Mg₂NiNb₂O₈ [C2/c, monoclinic] was studied in r2SCAN+U (remark: without LO-TO splitting), where its highest Γ-point phonon frequency equals 860 cm^-1.